First-principles data

* HgLi4Rh2Si (R3m), point defect Ga_Si, 1 in 4: PBE density of electronic states g(E) within roughly 0.4 eV on either side of the Fermi level 0.364 states/eV per atom